Crystal	Space group	measured	Theory	Static relative permittivity
CoAlV₂O₈	#8	-	PBE	20.3
Be₂(BO₃)(ClO₂)	#5	-	r²SCAN+rVV10	4.2
MgAl2Se4	R-3m	-	r2SCAN	7.9
RbLaO2	R-3m	-	HSE06	19.6
SiP2O7	P21/c	-	r2SCAN	8.1
LiCuZrS3	P21/m	-	r²SCAN+rVV10	18.3
ScAl3O6	P1	-	r2SCAN	5.9
ScCl₃	#193	-	r2SCAN	6.1
KY2CuS4	Cmcm	-	r²SCAN+rVV10	13.3
BeSn₂F₆	#5	-	r²SCAN+rVV10	10.5
Ba2ZnAs2	Ibam	-	r²SCAN+rVV10	19.8
LiPO3	R-3	-	r²SCAN+rVV10	3.9
Zr₂Se₃S₃	#6	-	r²SCAN+rVV10	10.9
CsPbClF₂	#8	-	r²SCAN+rVV10	14.5
NbO₂Cl	#11	-	r²SCAN+D4	11.2
Zr2Br3Cl3	P-62m	-	r²SCAN+rVV10	10.6
elpasolite Cs₂NaYF₆	#225	-	HSE06	8.7
BaCl2	P-62m	BaCl2 (Pnma): static permittivity = 9.81 (298 K)	r2SCAN	10.8
Li2TiN2	P-3m1	-	r2SCAN	155.5
Mo₂Se₃S	#187	-	r²SCAN+rVV10	11.2
B₂TeSe₄	#87	-	r²SCAN+rVV10	17.8
NaLi₂AlF₆	#148	-	r²SCAN+rVV10	6.7
SrThN₂	#166	-	r²SCAN+rVV10	54.6
K₂Li₂Be₃F₁₀	#18	-	r²SCAN+rVV10	4.4